DFT results

1. BeO(10-10) with a BaAg2(011) overlayer: r²SCAN+rVV10 (remark: this method failed a lab check: work of separation) work of separation 0.77 J/m²